r²SCAN predicts that intermetallic RhCu [P3m1] has an ab-plane ρ × λ of 6.675 10⁻¹⁶ Ω m² and a (ρλ)_c of 9.208 10⁻¹⁶ Ω m².